Crystal & Space group & Case & Theory & Remark & Result & experimental value \\
\hline
EuY & P-3m1 & - & r2SCAN meta-GGA & - & bulk modulus K 28 GPa & - \\
HfTi5N6 & C2/m & - & r2SCAN meta-GGA & - & bulk modulus K 287 GPa & - \\
BaAg2GeTe4(010) & I222 & - & the study of adsorption in HSE06+D4 (starting from r²SCAN's structures) & - & CO adsorption energy (HSE06+D4) -0.41 eV & - \\
LaYTe3 & Cmcm & start: r²SCAN & G0W0@r²SCAN & - & minimum direct gap from r²SCAN-based G₀W₀ 1.40 eV; direct QP gap minus fundamental QP gap (G_0W_0 from r2SCAN) 0.40 eV & - \\
cubic calcium metatantalate & - & - & r2SCAN meta-GGA & no self-trapped carrier was found & E_ST (electron) 0.00 eV & - \\
Mg3In2Se6(11-23) & R3 & - & r²SCAN+rVV10 & - & surface energy per unit area 0.58 J m⁻² & - \\
SrRuO4(001) & I41/a & - & RPBE & relaxed again to a volume 10% larger than its try's & DFT (RPBE) adsorption energy for H* -0.81 eV; DFT (RPBE) adsorption energy for S* -0.05 eV; ΔE_H* − ΔE_S* (RPBE) -0.76 eV & - \\
BeGeAsP & Cc & (10-1) surface & r2SCAN meta-GGA & may be polar & surface energy per unit area 1.15 J m⁻² & - \\
Mg2TaN3 & Cmc21 & - & r²SCANh & - & calculated bandgap energy 4.15 eV & - \\
Ca3MgIn2 & Cmmm & - & r2SCAN meta-GGA & - & atomic volume 29.0 Å^3/atom & - \\
calcium metavanadate & Pbcn & - & r2SCAN meta-GGA & - & ΔE_f -2.81 eV/atom & CaV2O6 (C2/m): formation enthalpy = -2329.3 kJ/mol (single crystal, 298 K) \\
LiRh2As(331) & Fm-3m & - & r2SCAN meta-GGA & - & WF 3.83 eV & - \\
trigonal hafnium molybdate & P-31c & - & r²SCAN+D4 & - & D_calc 4.82 g/cc; energy above the convex hull of competing phases -2 meV atom⁻¹ & - \\
Tb2Ir2Ge & C2/c & - & r2SCAN meta-GGA & - & ΔE_f -0.97 eV/atom & - \\
Zr2In3 & P4/m & - & r2SCAN meta-GGA & - & net magnetic moment μ 0.00 μB per atom & - \\
BaGeN2 & Cmce & no spin & r²SCAN+rVV10 & - & ΔE_f -0.75 eV/atom & - \\